triclinic BiMoO4 in P-1, triclinic / r2SCAN / highest magnetic moment on any atom: 0.43 μB / magnetisation μ_0M: 0.00 T / energy gain of the FM state over the most stable alternative spin configuration: -5 meV per magnetic atom
monoclinic Rb2CN2 in C2/m, monoclinic / r2SCAN+rVV10 / bulk modulus: 33 GPa